monoclinic Sr₂Ca₄TeSeS₄ (space group C2) was studied in optB86b-vdW (remark: doubtful: it includes the strain energy of another functional's geometry), where its energy of mixing from Sr2Ca4TeSe5 and Sr2Ca4TeS5 in the C2 structure equals 3.754 meV/atom.